First-principles data

compound & symmetry & method & remark & result \\
\hline
MgCuZn$_{2}$O$_{4}$ & I$\bar{4}$2m, #121 & MACE-MPA-0 (machine-learned potential) & - & VRH shear modulus G 27.44 GPa; VRH Young's modulus 76.16 GPa; second-order elastic constant C$_{11}$ 121.9 GPa; second-order elastic constant C$_{12}$ 107.0 GPa; second-order elastic constant C$_{13}$ 105.2 GPa; second-order elastic constant C$_{33}$ 142.4 GPa \\
NdIr2Cd & Pmma & HSE06 & 4f levels left out & theoretical electronic band gap 0.00 eV \\